First-principles data

1. akimotoite (MgSiO3) (R-3), Li substituting for Mg, 1 in 8: MACE-MPA-0 (machine-learned potential) ΔE_sub 1.49 eV